Computed values

| crystal | space group | system | experimental value | theory | remark | result |
|---|---|---|---|---|---|---|
| rock salt Al0.67Sc0.33N with Lu on 16.7% of the cation sites | - | stress-free, one quasi-random Al24Sc16Lu8N48 cell | - | DFT-LDA | not checked against measurements | a-axis length 4.300 Å |
| wurtzite ZnO co-doped with Li (25% of cation sites) and Ga (25% of cation sites) | - | σ = 0, single SQS configuration, Zn24Li12Ga12O48 | - | DFT (PBEsol) | not checked against measurements | a-axis length 3.196 Å; lattice constant c 5.120 Å |
| Al0.67Sc0.33N in the flat-layer P6_3/mmc-type hexagonal structure (planarity imposed), 8.33% of cation sites occupied by Ga | - | epitaxially strained to the (0001) plane of the wurtzite phase at +3% biaxial strain, single Al28Sc16Ga4N48 SQS | - | r2SCAN meta-GGA | not checked against measurements | a-axis length 3.367 Å; lattice constant c 4.404 Å |
| wurtzite AlN with La on 16.7% of the cation sites, with the dopants filling adjacent basal planes in turn | - | stress-free, Al40La8N48 cell | - | DFT (PBEsol) | not checked against measurements | a-axis length 3.228 Å; lattice constant c 5.280 Å |
| rutile TiO2 with 1 Mg for Ti and 1 W for Ti in 8 formula units | - | lowest arrangement found, stress-free, space group P1, the ideal rutile cell's axes a ≤ b | - | DFT (PBEsol) | not checked against measurements | unit-cell dimension a 4.623 Å; lattice parameter b 4.623 Å; lattice parameter c 2.966 Å; formula-unit volume 31.70 Å3; maximum deviation of the cell angles from 90° 0.2 ° |
| rock salt AlN with Zn on 12.5% of the cation sites and Hf on 12.5% of the cation sites | - | stress-free, one quasi-random Al36Zn6Hf6N48 cell | - | DFT-LDA | not checked against measurements | a-axis length 4.131 Å |
| sphalerite-type GaN with B occupying 20.8% of the cation sublattice | - | σ = 0, single SQS configuration, Ga38B10N48 | - | DFT-LDA | not checked against measurements | a-axis length 4.280 Å |
| Pca21-phase HfO2 in which Zr fills adjacent cation planes normal to b in turn, on 25% of the cation sites | - | Hf24Zr8O64 supercell, cell shape and volume relaxed to zero stress | - | DFT (PBEsol) | - | a-axis length 5.235 Å; lattice constant b 5.026 Å; lattice constant c 5.049 Å |
| polar orthorhombic (Pca21) Hf0.25Zr0.75O2 with uncompensated vacancies on 1.56% of the O sites | - | stress-free, one quasi-random Zr24Hf8O63 cell | - | DFT (PBEsol) | not checked against measurements | a-axis length 5.248 Å; lattice constant b 5.043 Å; lattice constant c 5.054 Å |
| layered hexagonal (held flat) GaN with Li on 12.5% of the cation sites and Nb on 12.5% of the cation sites | - | stress-free, one quasi-random Ga36Li6Nb6N48 cell | - | DFT (PBEsol) | not checked against measurements | a-axis length 3.354 Å; lattice constant c 4.655 Å |
| wurtzite AlN with Ca on 16.7% of the cation sites and Hf on 16.7% of the cation sites | - | (0001) film at -1% biaxial strain, one quasi-random Al32Ca8Hf8N48 cell | - | r2SCAN meta-GGA | not checked against measurements | a-axis length 3.269 Å; lattice constant c 5.206 Å |
| wurtzite ZnO containing 25 at.% cadmium relative to total cations | - | (0001) film, biaxial strain ε = +3%, one quasi-random cation arrangement in a Zn36Cd12O48 cell | - | DFT-LDA | not checked against measurements | a-axis length 3.376 Å; lattice constant c 5.059 Å |
| A15 Mo3Al | Pm-3n | - | a = 4.95 Å (A15) | DFT (PBEsol) | - | unit cell dimension a 4.9201 Å |
| polar Pca21 HfO2 containing 6.25 Sr atoms per 100 cation sites and 3.12 compensating vacancies per 100 O sites (dopants successively filling adjacent cation sheets normal to [001]) | - | Hf30Sr2O62 supercell, cell shape and volume relaxed to zero stress | - | r2SCAN meta-GGA | not checked against measurements | a-axis length 5.256 Å; lattice constant b 5.052 Å; lattice constant c 5.110 Å |
| rock salt AlN with Hf on 6.25% of the cation sites and compensating vacancies on 2.08% of the cation sites | - | stress-free, one quasi-random Al44Hf3N48 cell | - | r2SCAN+rVV10 | not checked against measurements | a-axis length 4.082 Å |
| wurtzite GaN containing 33.3 at.% ytterbium relative to total cations | - | σ = 0, single SQS configuration, Ga32Yb16N48 | - | HSE06 hybrid DFT | not checked against measurements | a-axis length 3.382 Å; lattice constant c 5.283 Å |
| rock-salt-structured MgO with Mg-site Be substitution (4 in 16 f.u.) | - | one quasi-random cell, (111) film clamped to the lattice of NbN, space group P1, pseudocubic axes a ≤ b ≤ c | - | DFT (PBEsol) | not checked against measurements; the rock-salt cell is probably only metastable; the rock-salt cell is far from its ideal form; for one orientation of the dopants | unit-cell dimension a 4.255 Å; lattice parameter b 4.272 Å; lattice parameter c 4.460 Å; formula-unit volume 20.18 Å3; maximum deviation of the cell angles from 90° 4.9 ° |
| oxygen-deficient Al-doped rutile TiO2 (2 Ti-site Al and 1 O vacancy in 8 f.u.) | - | (101) epilayer commensurately strained on SnO2, most stable atomic arrangement identified, sp. gr. P1, crystallographic axes of ideal rutile | - | DFT (PBEsol) | not checked against measurements | unit-cell dimension a 4.755 Å; lattice parameter b 4.770 Å; lattice parameter c 2.909 Å; formula-unit volume 32.88 Å3; maximum deviation of the cell angles from 90° 3.7 ° |
| wurtzite Zn0.67Mg0.33O containing 8.33 at.% beryllium relative to total cations | - | σ = 0, single SQS configuration, Zn28Mg16Be4O48 | - | r2SCAN+rVV10 | not checked against measurements | a-axis length 3.195 Å; lattice constant c 5.081 Å |
| Al0.83Sc0.17N in the flat-layer P6_3/mmc-type hexagonal structure (planarity imposed), 8.33% of cation sites occupied by Ga | - | σ = 0, single SQS configuration, Al36Sc8Ga4N48 | - | DFT-LDA | - | a-axis length 3.345 Å; lattice constant c 4.202 Å |
| polar orthorhombic (Pca21) HfO2 with La on 18.8% of the cation sites and compensating vacancies on 4.69% of the O sites | - | stress-free, one quasi-random Hf26La6O61 cell | - | r2SCAN+rVV10 | not checked against measurements; the polar phase is strongly distorted | a-axis length 5.268 Å; lattice constant b 5.168 Å; lattice constant c 5.165 Å |
| AlB2-type NbB2 | P6/mmm | - | a = 3.089, c = 3.3 Å (ε, AlB2 type) | r2SCAN meta-GGA | - | unit cell dimension a 3.102 Å; lattice parameter c 3.323 Å |
| NaCl-type AlN with B substituting 8.33% of the cations | - | σ = 0, single SQS configuration, Al44B4N48 | - | r2SCAN meta-GGA | not checked against measurements | a-axis length 4.048 Å |
| orthorhombic LuSi | Cmcm | c < a < b setting | a = 4.15, c = 3.75 Å (on the paper's own axes) | r2SCAN meta-GGA | - | unit cell dimension a 4.135 Å; lattice parameter b 10.232 Å; lattice parameter c 3.748 Å |